1. substitutional Cu at the Ru site of the Σ5 (310)[001] symmetric tilt grain boundary in CsCl-type RuAl, Ru-site substitution at the loosest site, GB area per solute 0.84 nm²: r²SCAN (remark: not checked against measurements) solute binding energy relative to a substitutional site in bulk RuAl, negative if bound 0.04 eV